* delta-diyttrium trisulfide (space group P21/m, No. 11): r2SCAN magnetic moment per atom 0.00 μ_B/atom